Co2PtPd in P4/mmm, No. 123, uniaxial [001] strain of -0.5% / PBEsol+DMFT / largest long-lived d-shell local moment in the paramagnetic state: 1.797 μB / maximum instantaneous local moment of a d shell: 1.943 μB
RbCrS2O8 in P-3, No. 147 / r2SCAN meta-GGA (remark: doubtful) / hole effective mass (harmonic mean over directions): 7.812 m0